{"compound": "post-perovskite CaPtO3", "method": "r2SCAN", "elongation of the equilibrium shape": 1.03, "flatness of the equilibrium shape": 1.214, "share of the equilibrium shape on its main form of face [%]": 45, "mean surface energy of the equilibrium shape [J/m²]": 1.57, "formation energy of a 5 nm particle [eV per atom]": -1.643, "sphericity of the equilibrium shape": 0.89}
{"compound": "Na2SnBi", "space_group": "P4/mmm, tetragonal", "system": "element: Bi", "method": "r2SCAN, with a core hole", "mean Bi 4f7/2 binding energy with a core hole [eV]": 156.27, "range of the Bi 4f7/2 binding energies over the sites [eV]": 0.00}